Compound  Symmetry  Method  Result
Mo4Gd2O15  #2  r2SCAN+U  density 4.88 g/cm³; energy above competing phases 1 meV/atom
Fe7Si  #225  r2SCAN  volume 11.8 Å³ per atom
Ag3Hf(011) slab  #59  r2SCAN  surface energy 1.34 J/m²
RuMg2Si2  #12  r2SCAN  resistivity at 300 K of a square wire 8 nm wide in r2SCAN, with any correction for spin-orbit coupling 38.3 μΩ cm; Drude lifetime of the electrons at 300 K in r2SCAN, with any correction for spin-orbit coupling 12.0 fs; phonon-limited resistivity at 77 K by Ziman's formula in r2SCAN, with any correction for spin-orbit coupling 3.63 μΩ cm; plasma energy in r2SCAN, with any correction for spin-orbit coupling 3.64 eV; rise of the phonon-limited resistivity with temperature at 300 K 0.389 % per K; ratio of the highest to the lowest resistivity by direction in r2SCAN, with any correction for spin-orbit coupling 1.76